Calculated properties

a-Al2O3 with 7.2 F/nm², reaction AlBr2* + F* + SiBr4(g) → AlBr3* + SiFBr3(g) at a top Al atom (originally bonded to 2 O and 2 F), 1.11 nm² cell by RPBE//r²SCAN+rVV10 (remark: not checked against measurements; a state may be metastable; one patch of a glass that a learned potential made; the surface is metastable, as it has a lower form) -> reaction energy of the ligand's uptake 0.87 eV
gaseous ZnMe2(PH3), name: dimethyl(phosphine)zinc by CCSD(T)//ωB97X-D3(BJ) (remark: not checked against measurements) -> vertical ionization energy 9.03 eV, adiabatic ionization energy 8.04 eV
amorphous In-Ga oxide (In:Ga = 1:5), Ga atom (bonded to 5 O; 3.84 Å from the defect) at interstitial H (charge +1; as a hydroxyl; nearest metals Ga at 2.4 Å, Ga at 2.6 Å, In at 2.7 Å, Ga at 2.9 Å and Ga at 3.6 Å) by LAK on r²SCAN geometries (remark: such values missed their lab check; a learned potential made the glass) -> quadrupole coupling C_Q of ⁷¹Ga -21.3 MHz
amorphous-phase SiO2, one Xe atom, at one cell's bottleneck, in a ring of 8 Si and 8 O atoms, centred 2.06 Å from the nearest atom of the undisturbed glass, closest contact Xe to O 2.79 Å, at the transition state by r²SCAN+rVV10 (remark: a learned potential made the glass) -> harmonic wavenumber of the guest with the glass held still (highest mode) 150 cm-1, harmonic wavenumber of the guest with the glass held still (2nd highest mode) 110 cm-1
bare W(110), reaction MoCp2H2 → MoH(C5H5)2* + H* (MoCp2H2 = bis(cyclopentadienyl)dihydridomolybdenum) at a full inhibitor layer of acetylacetone (enol) (bound by Hacac → C5H7O2* + ½ H2; 2.7 per nm²), 1.48 nm² cell, gas at 10 Pa by transition-state theory on r²SCAN+rVV10 (remark: not checked against measurements; a higher saddle may lie on the way; from a constrained structure, not a true saddle; other bonds change too; the inhibitors move aside, over an unknown barrier; the top may be a constrained point on the way into the layer; with estimated vibrations) -> log10 of the prefactor of the reaction from the adsorbed state in s⁻¹ (250 °C) 12.1, log10 of the rate constant of the reaction from the adsorbed state in s⁻¹ (250 °C) -13.8
individual molybdenum adatom on the surface of monolayer 1T-HfS2 by PBEsol (remark: the same calculation in r2SCAN+rVV10 missed its lab check on barriers; assumes that the spin changes freely along the path) -> hopping diffusion barrier in the easiest direction 1.553 eV
silicon, Ca interstitial (Ca_i), net spin 0 μB at charge +2 and 1 μB at charge +1 by HSE06 (remark: such energies were too low in their lab check) -> vertical emission energy if radiative (electron capture at charge +2) 0.23 eV, vertical photoionization energy (electron release from charge +1) 0.27 eV, vertical emission energy if radiative (hole capture at charge +1) 0.87 eV, vertical photoionization energy (hole release from charge +2) 0.91 eV
H-transfer step from adsorbed CH3C(O)NC to the Ni(111) surface, CH3C(O)NC* → CH2C(O)NC* + H* by optB88-vdW//rev-vdW-DF2 (remark: the same calculation in rev-vdW-DF2 missed its lab check) -> activation barrier from the adsorbed reactant 1.48 eV
gas-phase dissociation Ru(CO)4(CNMe) → Ru(CO)4 + CNMe, CNMe: methyl isocyanide by r²SCAN-D4//ωB97X-D3(BJ) (remark: not checked against measurements) -> bond dissociation energy at 0 K 1.75 eV
a 5-layer stack of MoS2 in AbA BcB CbC AcA CaC stacking, sites lettered from the bottom, anions in capitals by HSE06-D3(BJ) on r²SCAN+rVV10 geometries (remark: not checked against measurements) -> electrostatic potential step (vacuum above minus below) 0.9 mV, out-of-plane 2D polarization (positive upward) 0.008 pC/m
AlH(N(CH3)2) adsorbed on Al-terminated θ-CuAl2(001) by RPBE//rev-vdW-DF2 (remark: the same calculation in rev-vdW-DF2 missed its lab check) -> formation energy (against Al(s), CH4(g), NH3(g) and H2(g)) 1.54 eV
β-gallium(III) oxide in No. 12, vacancy–H defect pair (Va_O–H_i), on the O site with 4 Ga neighbours at a mean 2.01 Å, net spin 0 μB at charge +3 and 1 μB at charge +2, in a metastable form at charge +2 by r2SCAN (remark: one charge is never the lowest (negative U); the pair isn't bound at some charges; from an extrapolated curve; such values missed their lab check) -> relaxation energy (charge +2, from the geometry of charge +3) 0.72 eV, Huang Rhys factor (charge +2, from the geometry of charge +3) 18